Formula, Space group, System, Theory, Remark, Surface energy [J m⁻²]
Ba4Pt, P2/m, (101) surface, r2SCAN+rVV10, -, 0.34
Zr6Cu7Zn16, "Fm-3m, No. 225", (110) surface plane, PBEsol, -, 1.72
As2TeSe6, "C2/m, No. 12", (101) surface plane, r2SCAN+D4, -, 0.20
Fe8Co2Ga, "C2/m, No. 12", (40-1) surface plane, r2SCAN, -, 2.46
PdAs2O6, "P-31m, No. 162", (0001) surface plane, r2SCAN, -, 0.93
Fe3Co7, "P4/mmm, No. 123", (105) surface plane, r2SCAN, -, 2.57
ZrCu2Cd, "Fm-3m, No. 225", (211) surface plane, r2SCAN, -, 1.75
Ca3AsP2, "P-62m, No. 189", (11-22) surface plane, r2SCAN, may be polar, 0.87